When GaZn2Cu (space group P4/mmm) is calculated with DFT-PBEsol (remark: doubtful), the mean carrier speed at the Fermi energy is 9.421 10⁵ m/s.
When ordered Na0.5Rb0.5Au (space group P4/mmm) is calculated with DFT-PBEsol, the C33 is 54.28 GPa, the C44 is 14.20 GPa and the Poisson's ratio (Voigt–Reuss–Hill average) is 0.303.
When Cd2MgTe3 (space group Cmc21) (uniaxial [001] strain of -2.25%) is calculated with DSH, the computed energy gap is 2.6 eV.
We ran DFT-HSE06 on Ni2CaP2 (space group I4/mmm) and found that its lowest ω_opt(Γ) (< 0 if imaginary) is 136.7 cm⁻¹.
When PtCaSe6 (space group P-1) is calculated with DFT-PBEsol, the volume per atom is 27 A^3/atom.
We ran HISS on MnGa (space group Pm-3m) and found that its average DOS within approximately ±0.2 eV of the Fermi level is 0.342 states/eV per atom, its degree of spin polarisation around EF is -15.21 % and its maximum site-projected spin moment is 4.452 μB.
When Sc8Si5C (space group I-4) is calculated with r²SCAN+D3(BJ), the computed energy gap is 0.0 eV.
We ran optB88-vdW on Ti4C3Si (space group Pmm2) and found that its enthalpy of formation is -0.3 eV/atom.
We ran DFT-HSE06 on TiNbGe (space group I4/mmm) (using the HfTiGe cell parameters) (remark: without LO-TO splitting) and found that its maximum zone-center phonon frequency (no LO-TO splitting) is 351 cm⁻¹.
When Pd2ZrSr (space group P4/mmm) is calculated with AM05, the lowest ω_opt(Γ) (< 0 if imaginary) is 66.57 cm⁻¹.
We ran MACE-MPA-0 (machine-learned potential) on CuGdO2 (space group P63/mmc) (under biaxial strain of -2% in the (0001) plane) and found that its volume per atom is 16 A^3/atom.
We ran optB88-vdW on VZrCSi (space group P-3m1) and found that its enthalpy of formation is -0.6 eV/atom.